First-principles data

Sc<sub>2</sub>AgGa (space group Fm-3m), neutral antisite Ag on the Sc sublattice (Ag<sub>Sc</sub>), 32-atom cell, from the pure elements
functional: HSE06
remark: doubtful: it includes the strain energy of another functional's geometry
E<sub>f</sub>: 1.15 eV

ZrPt<sub>3</sub>Al<sub>2</sub> (space group P6<sub>3</sub>/mmc), Ni replacing Al (Ni<sub>Al</sub>), 1 in 12
functional: PBEsol
density of electronic states g(E) within roughly 0.4 eV on either side of the Fermi level: 0.420 states/eV per atom

Hf<sub>2</sub>TiVTa<sub>4</sub>Ge<sub>4</sub> (space group Amm2)
functional: PBEsol
V/N: 17.1 Å³/atom

MgScRhZn (space group F-43m)
functional: HSE06
density of electronic states g(E) within roughly 0.2 eV on either side of the Fermi level: 0.462 states/eV per atom
average Fermi velocity: 7.383 10⁵ m/s

CaRh<sub>2</sub>Ge<sub>2</sub> (100) (space group P4/nmm), 6.3 Å film
functional: r2SCAN+SOC
density of electronic states g(E) within roughly 0.2 eV on either side of the Fermi level: 0.507 states/eV per atom

Nb<sub>2</sub>Pd<sub>9</sub>Zn (space group P4/mmm)
functional: HISS
remark: doubtful: the average over energy may be far from the value at the Fermi level itself, and can even change the other way
density of electronic states g(E) within roughly 0.4 eV on either side of the Fermi level: 0.339 states/eV per atom

CdIn<sub>4</sub>Sb<sub>4</sub>S (space group R3m)
functional: SG4
computed bandgap: 0.00 eV

MgY<sub>2</sub>F<sub>8</sub> (110) (space group C2/m), 11.0 Å film
functional: rVV10
VBM depth below vacuum: 8.10 eV